Calculated properties

When an H atom (neighbours Ga at 1.62 Å (which has 3 O), Zn at 2.09 Å (3 O), In at 2.30 Å (5 O); nearest O at 2.63 and 2.71 Å) at an O vacancy holding one H (charge 0; as H on metal; the missing O was bonded to 2 In, 1 Ga and 1 Zn; nearest metals Ga at 1.8 Å, Zn at 2.0 Å, In at 2.3 Å, In at 3.6 Å and In at 3.7 Å) in amorphous InGaZnO4 generated with a cooling rate of 270 K/ps is calculated with LAK on r2SCAN geometries (remark: not checked against measurements; a learned potential made the glass; this form is never the stable one in HSE06), the one-third of the trace of the ¹H hyperfine tensor is 3.6 MHz, the ¹H HFCC (smallest-magnitude principal component) is 2.7 MHz, the principal hyperfine parameter Aii of ¹H (second largest in magnitude) is 3.0 MHz and the largest-magnitude principal value of the ¹H hyperfine tensor is 5.0 MHz.

We ran HSE06 on r2SCAN geometries on an H that isn't a hydroxyl's at an O vacancy holding one H (charge 0; with one electron trapped on metals) in amorphous InGaO_x (In/Ga = 1/2) (remark: not checked against measurements; a learned potential made the glass; such forms are almost never the stable ones; some sites may ionize in a larger cell; some sites have a separate and much higher structure than the next lower charge's) and found that its ⟨a_iso(¹H)⟩ over 22 sites is 45 MHz, its min a_iso(¹H) over 22 sites is 3.0 MHz, its max. a_iso(¹H) over 22 sites is 162 MHz, its 1σ spread in A_iso(¹H) across 22 sites is 50 MHz, its ¹H A_iso, averaged over the 7 sites where it is bonded to 2 Ga is 16 MHz and its ¹H A_iso, averaged over the 3 sites where it is bonded to 2 In is 75 MHz.

We ran LAK on r2SCAN geometries on an H atom (neighbours Zn at 1.75 Å (which has 3 O), In at 1.85 Å (3 O); nearest O at 2.27 and 2.63 Å) at an O vacancy with one H 2.2 Å away (charge 0; as H on metal; the missing O was bonded to 2 In and 1 Ga; the metals nearest to the vacant site are In at 1.7 Å, Ga at 1.9 Å, In at 2.9 Å, Zn at 3.2 Å and In at 3.4 Å) in a-InGaZnO (In:Ga:Zn = 3:1:1) (remark: not checked against measurements; a learned potential made the glass; it may ionize in a larger cell; this form is never the stable one in HSE06) and found that its one-third of the trace of the ¹H hyperfine tensor is 236 MHz, its ¹H HFCC (smallest-magnitude principal component) is 232 MHz, its principal hyperfine parameter Aii of ¹H (second largest in magnitude) is 234 MHz and its largest-magnitude principal value of the ¹H hyperfine tensor is 241 MHz.

We ran DFT-r2SCAN on an H that isn't a hydroxyl's at an O vacancy holding one H (charge 0; with one electron trapped on metals) in amorphous Ga-Zn oxide (Ga:Zn = 1:5) (remark: not checked against measurements; a learned potential made the glass; such forms are almost never the stable ones; most sites may ionize in a larger cell; some sites aren't minima in HSE06) and found that its ⟨a_iso(¹H)⟩ over 25 sites is 69 MHz, its min a_iso(¹H) over 25 sites is 4.0 MHz, its max. a_iso(¹H) over 25 sites is 219 MHz, its 1σ spread in A_iso(¹H) across 25 sites is 68 MHz, its ¹H A_iso, averaged over the 4 sites where it is bonded to 1 Ga and 1 Zn is 97 MHz and its ¹H A_iso, averaged over the 15 sites where it is bonded to 2 Zn is 70 MHz.